DFT results

monoclinic KTeCl₅ in Cc | HSE06 | theoretical bandgap energy 3.66 eV
trigonal VKTeO₆ in P3̄1c | HSE06 | theoretical bandgap energy 3.03 eV